Calculated properties

| Compound | System | Functional | Remark | Mean ICOHP of the intact back bonds to W before the modification (surface W bonded to 2 Br of the added atoms) [eV] | Mean ICOHP of the intact back bonds to W after the modification (surface W bonded to 2 Br of the added atoms) [eV] |
|---|---|---|---|---|---|
| clean W(110) surface after uptake of 14.2 Br atoms/nm² | cell area 0.85 nm² | r2SCAN+rVV10 | a rebuilt layer, which a real surface needn't reach; from a provisional projection | -2.60 | -2.48 |